| Crystal | Case | Method | Remark | Shortest Zr(adsorbate)-O(surface) bond length [Å] |
|---|---|---|---|---|
| ZrCl4/(2×2)-O/Pt(111) with a quarter monolayer of fcc-site O | associative (non-dissociative) adsorption at 0.94 nm⁻² | vdW-DF2 | a bond of the surface opens | 1.90 |